Formula, System, Method, Remark, Result
"tetragonal P42/nmc Hf0.5Zr0.5O2 with La and Ta substituting 12.5% and 12.5% of the cations, respectively", "cell and ions relaxed to zero stress, single Hf12Zr12La4Ta4O64 SQS cell", r2SCAN+rVV10, "the tetragonal cell is distorted, and is tetragonal only on average; the atoms moved further after the cell was relaxed, which leaves some stress", volume per cation 34.72 Å3
fluorinated silicate glass (SiOF) containing 7 at.% F (Si36F8O68 cell), "one N2 molecule, most stable site in a single supercell, center 3.18 Å from the nearest unperturbed host atom, shortest guest–host distance d(N–O) = 3.00 Å", rev-vdW-DF2 on r2SCAN+rVV10 geometries, not checked against measurements; the glass is a bond-switching model, incorporation energy relative to the isolated gas species (negative if bound) -0.26 eV
Σ57 (227)[1-10] symmetric tilt grain boundary in fcc Ir, -, PBEsol + Landauer transport, the same calculation in r2SCAN missed its lab check; may include another fault beside the boundary, areal resistance 0.429 fΩ m²; electron reflection coefficient R (mean) 47.0 %; ballistic Landauer conductance per unit area 1.095 ×10¹⁵ S/m²
N2H4 + Cl → NH2NH + HCl reaction with all species adsorbed on Mo(321), -, RPBE//rev-vdW-DF2, "only an estimate, as no saddle converged", ΔE‡ from the separately adsorbed reactants 1.83 eV
InGaZnO4 in the amorphous state, "Zn atom (neighbours O at 2.09, 2.11, 2.11 and 2.28 Å; H at 1.61 Å; nearest metal Zn at 2.75 Å; 1.61 Å from the defect) at interstitial H (charge -1; as H on metal; nearest metals Zn at 1.6 Å, Zn at 1.8 Å, In at 2.7 Å, In at 2.7 Å and Zn at 3.2 Å)", r2SCAN ΔSCF, "not checked against measurements; a learned potential made the glass; usually not the lowest form at this charge; includes a lasting rearrangement of the glass; without the cell's charged background, about 0.2 eV higher per unit of positive charge", zinc 2p core-level binding energy minus its mean value in the film without defects 0.13 eV
clean tungsten (110) surface, "(dimethylamino)dimethyl(octyl)silane adsorbed, 1.48 nm² of surface per supercell", RPBE//r2SCAN+rVV10, not checked against measurements; crowded by its periodic images, "adsorption energy of the intact molecule, negative when bound 0.93 eV"
Cl segregated to the coincidence interface between Cu(111) and C-terminated 3C-SiC(-1-1-1), "0.72 nm² of interface per solute atom, surface cell ratio 13:9, relative rotation 13.9°, residual SiC strain -1.4% / -1.4%", DFT-PBEsol, "the same calculation in r2SCAN missed its lab check; an idealized interface, with no sites tried inside the SiC; includes a transfer of charge that parted faces wouldn't have", "Rice-Wang change in work of separation per solute atom, solute on the SiC fracture surface (negative if embrittling) -2.97 eV"
boron–scandium pair on the aluminum sublattice at the 180-degree (11-20) domain wall in wurtzite-type AlN, "IDB in the armchair configuration, complex in the 0 charge state occupying (0.333, 0.667, 0) and (-0.667, -0.333, 0) of the nonpolar parent structure, one every 107 Å² of wall, wall moves with no bowing or kinks allowed", LDA on r2SCAN+rVV10 geometries, not checked against measurements, "largest overall uphill energy for the domain wall to get past the defect, easier of the two directions 2.177 eV; largest overall uphill energy for the domain wall to get past the defect, harder of the two directions 2.177 eV; energy barrier for moving the defect-free domain wall over the same wall area 1.946 eV"
H2 on Ru(10-15), -, detailed balance with unit sticking on r2SCAN+rVV10//rev-vdW-DF2, the same calculation in rev-vdW-DF2 missed its lab check on binding energies, log10 k_des (s⁻¹) at 200 °C 6.3; log10 k_des (s⁻¹) at 300 °C 7.6; log10 k_des (s⁻¹) at 400 °C 8.5
a Si dangling bond (backed by two N and one O) near the interface of Si4O5N2 on Si(001), "1.9 Å into the amorphous Si4O5N2 from interface 1, total charge 0, reaction: Si-H + NH3 → Si-NH2 + H2", HISS, one path at one site in one model; an end point may not be fully relaxed; the path dips below its start; not checked against measurements, E_rel of the initial state (ref. charge-neutral passivated site alone and free NH3) -0.08 eV
unsupported (112) nanosheet comprising 8 cationic layers of t-Hf0.5Zr0.5O2 (P42/nmc), "indices for lattice parameters 3.6, 3.6 and 5.2 Å, cation planes alternately Hf and Zr, ε_biaxial = -3%, pristine surfaces", HSE06 on r2SCAN+rVV10 geometries, "not checked against measurements; the film left that phase as it relaxed, and what it became depends on the search; the k-mesh can miss a band edge", ionisation energy (mean of both faces) 6.86 eV; mean electron affinity of the two faces 2.32 eV; theoretical electronic band gap (counting any surface states) 4.5 eV
bare Si(100) in the p(2×2) buckled-dimer reconstruction, "Cl atom (bonded to Hf; one of 2 alike) of intact adsorbed HfCl4, 0.85 nm⁻² coverage", PBEsol ΔSCF on r2SCAN+rVV10 geometries, "not checked against measurements; at best metastable, as a reacted form is lower; less sure, as electrons probably drifted into a level that the hole pulls down", Cl 2p3/2 CLS vs. Hf-bonded Cl in gas-phase HfCl4 -2.35 eV
surface decomposition of AlH2* to AlH* + H* on the Al termination of θ-CuAl2(001), -, optB88-vdW//rev-vdW-DF2, the same calculation in rev-vdW-DF2 missed its lab check; the saddle is mainly another motion than the bond's breaking, activation energy from the adsorbed reactant 0.50 eV
clean RuAl(110) surface, "Cl atom (bonded to Si, and to Ru of the surface) of intact adsorbed SiH3Cl, 1.00 nm⁻² coverage", r2SCAN+rVV10, "at best metastable, as a reacted form is lower", chlorine–silicon bond length 2.09 Å; Cl–Ru(surf) bond length 2.59 Å; height above the topmost non-hydrogen atom of the adsorbate-free surface 2.7 Å
gaseous TeMe(NHtBu), -, PBE0-D3(BJ), -, central-atom-to-ligand Te-C distance 2.131 Å; central-atom-to-ligand Te-N distance 2.027 Å; IAO partial charge of the central Te atom 0.43 e; central-atom Te charge from Bader charge analysis 0.64 e
"e + ClF4 → F + ClF3+ + 2e (dissociative ionization, gas phase)", -, r2SCAN-D4//ωB97X-D3(BJ), not checked against measurements, "Eth (thermochemical, 0 K) 13.23 eV"